DFT results

intermetallic Hf6PtZn5 (Immm) was studied in DFT-r2SCAN, where its volume-specific absorption cross-section σ_abs/V of a small sphere in H₂O (400–700 nm) equals 15 μm²/μm³ and its volume-specific absorption cross-section σ_abs/V of a small sphere in H₂O (700–1350 nm) equals 4.5 μm²/μm³.

PdAuTe4 (palladium gold telluride) (C2/m) was studied in r2SCAN+rVV10, where its volume-specific absorption cross-section σ_abs/V of a small sphere in H₂O (400–700 nm) equals 15 μm²/μm³ and its volume-specific absorption cross-section σ_abs/V of a small sphere in H₂O (700–1350 nm) equals 2.3 μm²/μm³.

intermetallic Ba2PdAl (R3m) was studied in r2SCAN+rVV10, where its volume-specific absorption cross-section σ_abs/V of a small sphere in H₂O (400–700 nm) equals 45 μm²/μm³ and its volume-specific absorption cross-section σ_abs/V of a small sphere in H₂O (700–1350 nm) equals 6.7 μm²/μm³.

Ni4Ga3Al (R3) was studied in DFT-r2SCAN, where its volume-specific absorption cross-section σ_abs/V of a small sphere in H₂O (400–700 nm) equals 14 μm²/μm³ and its volume-specific absorption cross-section σ_abs/V of a small sphere in H₂O (700–1350 nm) equals 4.9 μm²/μm³.

Ni5GeSb (P4/mmm) was studied in DFT-r2SCAN, where its volume-specific absorption cross-section σ_abs/V of a small sphere in H₂O (400–700 nm) equals 21 μm²/μm³ and its volume-specific absorption cross-section σ_abs/V of a small sphere in H₂O (700–1350 nm) equals 3.6 μm²/μm³.

ScZr4S8 (scandium zirconium sulfide) (R-3m) was studied in DFT-r2SCAN, where its volume-specific absorption cross-section σ_abs/V of a small sphere in H₂O (400–700 nm) equals 12 μm²/μm³ and its volume-specific absorption cross-section σ_abs/V of a small sphere in H₂O (700–1350 nm) equals 16 μm²/μm³.

Within DFT-r2SCAN, intermetallic HfNi4Rh (F-43m) is found to have a volume-specific absorption cross-section σ_abs/V of a small sphere in H₂O (400–700 nm) of 16 μm²/μm³ and a volume-specific absorption cross-section σ_abs/V of a small sphere in H₂O (700–1350 nm) of 3.6 μm²/μm³.

Sr3In2Ge2 (strontium indium germanide) (Immm) was studied in DFT-r2SCAN, where its volume-specific absorption cross-section σ_abs/V of a small sphere in H₂O (400–700 nm) equals 12 μm²/μm³ and its volume-specific absorption cross-section σ_abs/V of a small sphere in H₂O (700–1350 nm) equals 5.3 μm²/μm³.

intermetallic Zr12IrIn3 (P4/mmm) was studied in DFT-r2SCAN, where its volume-specific absorption cross-section σ_abs/V of a small sphere in H₂O (400–700 nm) equals 16 μm²/μm³ and its volume-specific absorption cross-section σ_abs/V of a small sphere in H₂O (700–1350 nm) equals 4.2 μm²/μm³.

intermetallic YTi2Pt2In3 (Amm2) was studied in DFT-r2SCAN, where its volume-specific absorption cross-section σ_abs/V of a small sphere in H₂O (400–700 nm) equals 13 μm²/μm³ and its volume-specific absorption cross-section σ_abs/V of a small sphere in H₂O (700–1350 nm) equals 3.9 μm²/μm³.

Within DFT-r2SCAN, TiMo2Sn (Ama2) is found to have a volume-specific absorption cross-section σ_abs/V of a small sphere in H₂O (400–700 nm) of 9.4 μm²/μm³ and a volume-specific absorption cross-section σ_abs/V of a small sphere in H₂O (700–1350 nm) of 3.5 μm²/μm³.

intermetallic SrLa2Ga4 (Immm) was studied in DFT-r2SCAN, where its volume-specific absorption cross-section σ_abs/V of a small sphere in H₂O (400–700 nm) equals 19 μm²/μm³ and its volume-specific absorption cross-section σ_abs/V of a small sphere in H₂O (700–1350 nm) equals 5.5 μm²/μm³.

YAg2SnS4 (P2/m) was studied in DFT-r2SCAN, where its volume-specific absorption cross-section σ_abs/V of a small sphere in H₂O (400–700 nm) equals 9.5 μm²/μm³ and its volume-specific absorption cross-section σ_abs/V of a small sphere in H₂O (700–1350 nm) equals 6.5 μm²/μm³.

Within DFT-r2SCAN, TiNiH3 (titanium nickel hydride) (Cmcm) is found to have a volume-specific absorption cross-section σ_abs/V of a small sphere in H₂O (400–700 nm) of 18 μm²/μm³ and a volume-specific absorption cross-section σ_abs/V of a small sphere in H₂O (700–1350 nm) of 6.3 μm²/μm³.

Within DFT-r2SCAN, intermetallic Zr2Ni2Zn3 (C2/m) is found to have a volume-specific absorption cross-section σ_abs/V of a small sphere in H₂O (400–700 nm) of 17 μm²/μm³ and a volume-specific absorption cross-section σ_abs/V of a small sphere in H₂O (700–1350 nm) of 4.3 μm²/μm³.

platinum (I4/mmm) was studied in DFT-r2SCAN, where its volume-specific absorption cross-section σ_abs/V of a small sphere in H₂O (400–700 nm) equals 11 μm²/μm³ and its volume-specific absorption cross-section σ_abs/V of a small sphere in H₂O (700–1350 nm) equals 2.1 μm²/μm³.